formula; case; theory; remark; distance from F to the nearest surface Zn atom [angstrom]; longest adsorbate–surface F–Zn bond [angstrom]; height h above the top non-H atom of the adsorbate-free slab [angstrom]
hydroxyl-covered wurtzite-type ZnO(0001) bearing 5.6 bridge-bonded OH groups per square nanometer; F atom (bonded to 2 Zn of the surface) of reacted NF3 (split into NO (with O from the slab, on O) and 3 × F (on Zn)), surface concentration Γ = 0.92 nm⁻²; r²SCAN+rVV10; "the slab has an unscreened polarization field; other products may be lower"; 2.11; 2.13; 0.0